At the DFT (r2SCAN) level, the potassium iron palladium oxide KFePdO$_4$ (#10) shows a formation energy of -1.24 eV per atom.